Within r²SCAN, Ca2IrGa3 [P63/mmc] is found to have a colour CIELAB (L*) of 77, a colour CIELAB (a*) of 1, a colour CIELAB (b*) of -1 and a colour CIELAB (C*) of 2.
Within r²SCAN, AgBiOS [P4/nmm] is found to have an electron density of states mass of 0.28 m_e, an effective density of conduction states at 300 K of 3.7e+18 per cm³, a distance to the next conduction band of 0.44 eV, a hole mass of 0.64 m_e, a hole density of states mass of 2.1 m_e and an effective density of valence states at 300 K of 7.7e+19 per cm³.